First-principles data

When mobile electrons in geikielite (magnesium titanium trioxide) is calculated with HSE06 + spin-orbit coupling, the Seebeck coefficient at 300 K (doping 1e+18 per cm³) is -818 μV/K, the Seebeck coefficient at 300 K (doping 1e+19 per cm³) is -620 μV/K, the Seebeck coefficient at 300 K (doping 1e+20 per cm³) is -422 μV/K and the Seebeck coefficient at 300 K (doping 1e+21 per cm³) is -224 μV/K.
When mobile electrons in HgMgTe₂ (R3m) is calculated with HSE06 + spin-orbit coupling, the Seebeck coefficient at 300 K (doping 1e+18 per cm³) is -180 μV/K and the Seebeck coefficient at 300 K (doping 1e+19 per cm³) is -58 μV/K.
When holes in Y2AgF7 (R-3m) is calculated with r2SCAN + spin-orbit coupling (remark: The holes are so heavy that they may hop rather than move in bands, which the calculation assumes), the Seebeck coefficient at 300 K (doping 1e+18 per cm³) is 709 μV/K, the Seebeck coefficient at 300 K (doping 1e+19 per cm³) is 511 μV/K, the Seebeck coefficient at 300 K (doping 1e+20 per cm³) is 314 μV/K and the Seebeck coefficient at 300 K (doping 1e+21 per cm³) is 134 μV/K.
We ran r2SCAN + spin-orbit coupling on holes in P2TeSe6 (R3) (remark: The undoped crystal's own electrons and holes change the coefficient by 10 μV/K or more up to 10¹⁸ per cm³ at 900 K, and the second set's often at heavier doping and lower temperature too. Those values hang on the gap, and on giving electrons and holes the same relaxation time. r2SCAN usually makes a gap too narrow. HSE06 gives these bands a gap of 1.58 eV) and found that its Seebeck coefficient at 300 K (doping 1e+18 per cm³) is 652 μV/K, its Seebeck coefficient at 300 K (doping 1e+19 per cm³) is 454 μV/K, its Seebeck coefficient at 300 K (doping 1e+20 per cm³) is 260 μV/K and its Seebeck coefficient at 300 K (doping 1e+21 per cm³) is 100 μV/K.
We ran HSE06 + spin-orbit coupling on mobile holes (h⁺) in CaBaAs₂ (P-62m) and found that its Seebeck coefficient at 300 K (doping 1e+18 per cm³) is 431 μV/K, its Seebeck coefficient at 300 K (doping 1e+19 per cm³) is 238 μV/K, its Seebeck coefficient at 300 K (doping 1e+20 per cm³) is 89 μV/K and its Seebeck coefficient at 300 K (doping 1e+21 per cm³) is 38 μV/K.
We ran r2SCAN + spin-orbit coupling on mobile electrons in BTON (P4/mmm) (remark: The undoped crystal's own electrons and holes change the coefficient by 10 μV/K or more up to 10¹⁹ per cm³ at 900 K, and the second set's often at heavier doping and lower temperature too. Those values hang on the gap, and on giving electrons and holes the same relaxation time. r2SCAN usually makes a gap too narrow. HSE06 gives these bands a gap of 1.43 eV) and found that its Seebeck coefficient at 300 K (doping 1e+18 per cm³) is -393 μV/K, its Seebeck coefficient at 300 K (doping 1e+19 per cm³) is -213 μV/K, its Seebeck coefficient at 300 K (doping 1e+20 per cm³) is -102 μV/K and its Seebeck coefficient at 300 K (doping 1e+21 per cm³) is -41 μV/K.
When mobile holes (h⁺) in GaInS₃ (Cmc2₁) is calculated with HSE06 + spin-orbit coupling, the Seebeck coefficient at 300 K (doping 1e+18 per cm³) is 641 μV/K, the Seebeck coefficient at 300 K (doping 1e+19 per cm³) is 443 μV/K, the Seebeck coefficient at 300 K (doping 1e+20 per cm³) is 250 μV/K and the Seebeck coefficient at 300 K (doping 1e+21 per cm³) is 87 μV/K.
When mobile electrons in ZnCuLaP₂ (P3m1) is calculated with r2SCAN + spin-orbit coupling (remark: The undoped crystal's own electrons and holes change the coefficient by 10 μV/K or more up to 10¹⁸ per cm³ at 300 K, up to 10¹⁹ at 600 K and up to 10²⁰ at 900 K, and the second set's often at heavier doping and lower temperature too. Those values hang on the gap, and on giving electrons and holes the same relaxation time. r2SCAN usually makes a gap too narrow. HSE06 gives these bands a gap of 0.48 eV), the Seebeck coefficient at 300 K (doping 1e+18 per cm³) is -463 μV/K, the Seebeck coefficient at 300 K (doping 1e+19 per cm³) is -296 μV/K, the Seebeck coefficient at 300 K (doping 1e+20 per cm³) is -123 μV/K and the Seebeck coefficient at 300 K (doping 1e+21 per cm³) is -34 μV/K.
We ran DFT-HSE06 on holes in Sc2Mo3O12 (Pbcn) (remark: The holes are so heavy that they may hop rather than move in bands, which the calculation assumes) and found that its Seebeck coefficient at 300 K (doping 1e+18 per cm³) is 706 μV/K, its Seebeck coefficient at 300 K (doping 1e+19 per cm³) is 508 μV/K, its Seebeck coefficient at 300 K (doping 1e+20 per cm³) is 312 μV/K and its Seebeck coefficient at 300 K (doping 1e+21 per cm³) is 129 μV/K.
When mobile electrons in Sr₁₀P₆O₂₄S (P-3) is calculated with HSE06 + spin-orbit coupling, the Seebeck coefficient at 300 K (doping 1e+18 per cm³) is -468 μV/K, the Seebeck coefficient at 300 K (doping 1e+19 per cm³) is -274 μV/K, the Seebeck coefficient at 300 K (doping 1e+20 per cm³) is -110 μV/K and the Seebeck coefficient at 300 K (doping 1e+21 per cm³) is -27 μV/K.
We ran r2SCAN + spin-orbit coupling on mobile holes (h⁺) in UCdBa₂O₆ (Fm-3m) and found that its Seebeck coefficient at 300 K (doping 1e+18 per cm³) is 644 μV/K, its Seebeck coefficient at 300 K (doping 1e+19 per cm³) is 446 μV/K, its Seebeck coefficient at 300 K (doping 1e+20 per cm³) is 254 μV/K and its Seebeck coefficient at 300 K (doping 1e+21 per cm³) is 100 μV/K.
When electrons in InTaO4 (C2/m) is calculated with r2SCAN + spin-orbit coupling, the Seebeck coefficient at 300 K (doping 1e+18 per cm³) is -450 μV/K, the Seebeck coefficient at 300 K (doping 1e+19 per cm³) is -256 μV/K, the Seebeck coefficient at 300 K (doping 1e+20 per cm³) is -96 μV/K and the Seebeck coefficient at 300 K (doping 1e+21 per cm³) is -27 μV/K.